Relaxed structures from a DFT study of the gas-phase silylation ScBr3 + Si2Cl6 → Sc(SiCl3)Br2 + SiBrCl3

They can include metastable forms and fragments. Learned potentials proposed many of the starting structures.

A free molecule (2 Br, 3 Cl, 1 Sc and 1 Si atoms, singlet), relaxed in ωB97X-D3(BJ):
7
pbc="F F F"
Sc -0.587 -1.257 0.241
Br 0.89 -3.128 -0.144
Br -2.979 -1.339 -0.082
Cl 0.241 0.476 1.758
Si 0.469 1.018 -0.493
Cl -0.492 2.809 -0.624
Cl 2.458 1.421 -0.656

The reactants' complex (3 Br, 6 Cl, 1 Sc and 2 Si atoms, singlet), relaxed in ωB97X-D3(BJ):
12
pbc="F F F"
Sc -1.008 -0.91 -2.328
Br -3.426 -0.8 -2.41
Br 0.033 -2.718 -3.552
Br 0.219 1.192 -2.2
Cl -2.052 1.078 0.685
Si -0.51 -0.056 1.29
Cl -0.44 -1.761 0.048
Cl -0.901 -0.828 3.115
Si 1.579 0.991 1.288
Cl 2.256 0.876 3.196
Cl 2.858 0 0.083
Cl 1.391 2.934 0.785
